First-principles data

compound & symmetry & system & functional & result \\
\hline
La2TiGeO7 & No. 36 & shear strain of +3% between the [001] and [100] directions & r2SCAN & strain energy per atom 4.563 meV atom⁻¹; shear stress τ 3.908 GPa \\
Al2B3P4As & No. 160 & (0001) plane strained biaxially by -2% & r2SCAN & strain energy per atom 10.74 meV atom⁻¹; average in-plane normal stress (+ tensile, − compressive) -5.691 GPa \\
Ag2Te3 & No. 43 & shear strain of +3.6% between the [001] and [100] directions & PET-OMAD-S (machine-learned potential) & strain energy per atom 1.775 meV atom⁻¹; shear stress τ 0.531 GPa \\
TiSiO4 & No. 47 & (001) plane strained biaxially by -3% & PET-OMat-S (machine-learned potential) & strain energy per atom 37.48 meV atom⁻¹; average in-plane normal stress (+ tensile, − compressive) -22.49 GPa \\
Ir2Pd2CoNi3Si4 & Fmm2 & +2.25% shear strain between [010] and [100] & SevenNet-l3i5 (machine-learned potential) & strain energy per atom 1.861 meV atom⁻¹; shear stress τ 2.078 GPa \\
Ga4AlBAs6 & No. 156 & (11-20) plane strained biaxially by -2% & GFN1-xTB (tight binding) & strain energy per atom 6.860 meV atom⁻¹; average in-plane normal stress (+ tensile, − compressive) -2.563 GPa \\
MgC2 & No. 136 & (100) plane strained biaxially by +1.5% & PBEsol & strain energy per atom 1.048 meV atom⁻¹; average in-plane normal stress (+ tensile, − compressive) 1.018 GPa \\
27H-SiC & P3m1 & +0.5% biaxial strain in the (0001) plane & PBEsol & strain energy per atom 0.952 meV atom⁻¹; average in-plane normal stress (+ tensile, − compressive) 2.923 GPa \\
cyclododecasulfur (S) & - & (001) plane strained biaxially by -1.5% & rev-vdW-DF2 & strain energy per atom 1.153 meV atom⁻¹; average in-plane normal stress (+ tensile, − compressive) -0.427 GPa \\
Ca3SiO & No. 74 & under biaxial strain of -4.5% in the (010) plane, other dimensions fixed & r2SCAN & strain energy per atom 51.67 meV atom⁻¹; average in-plane normal stress (+ tensile, − compressive) -9.685 GPa \\
BaSrAl4S8 & No. 21 & under biaxial strain of +2% in the (100) plane, other dimensions fixed & r2SCAN & strain energy per atom 4.489 meV atom⁻¹; average in-plane normal stress (+ tensile, − compressive) 1.447 GPa \\
Ga5N4P & No. 119 & under biaxial strain of +1% in the (001) plane, other dimensions fixed & SevenNet-0 (machine-learned potential) & strain energy per atom 2.330 meV atom⁻¹; average in-plane normal stress (+ tensile, − compressive) 2.726 GPa \\
Ni5Ge & No. 12 & (100) plane strained biaxially by +2% & PET-OMat-S (machine-learned potential) & strain energy per atom 8.648 meV atom⁻¹; average in-plane normal stress (+ tensile, − compressive) 6.072 GPa \\
Ca3GeO5 & P-43m & -1.5% biaxial strain in the (001) plane & r2SCAN & strain energy per atom 2.184 meV atom⁻¹; average in-plane normal stress (+ tensile, − compressive) -1.492 GPa \\
Zn3Sb2 & No. 12 & (010) plane strained biaxially by +2.4% & LDA & strain energy per atom 9.246 meV atom⁻¹; average in-plane normal stress (+ tensile, − compressive) 2.629 GPa \\
C6H11NO2 & No. 2 & ε_[010] = +1.5%, uniaxial & PET-MAD-S 1.6+D3(BJ) (machine-learned potential) & strain energy per atom -0.185 meV atom⁻¹ \\